Crystal & System & Functional & Remark & Initial-state Al 2p binding energy shift relative to the same atom in the defect-free structure [eV] & ΔE$_B$^final(Al 2p), screening term only, vs. the same atom without the defect [eV] \\
\hline
amorphous Al2O3 on amorphous InGaZn4O7 & Al atom (bonded to 4 O at 1.70 to 1.80 Å; 2.7 Å from the defect's centre; 1.4 Å into the amorphous InGaZn4O7 from the interface) at an O vacancy with added N (charge +2; spin moment 1 μB; 0.6 Å into the amorphous InGaZn4O7 from the interface) in a stack & PBEsol ΔSCF on HSE06 geometries & atoms' shifts narrowly missed their lab check; one small model of the interface; includes a wider rearrangement of the stack; the frozen core made Al's shifts 12% off in test molecules & 0.53 & -0.11 \\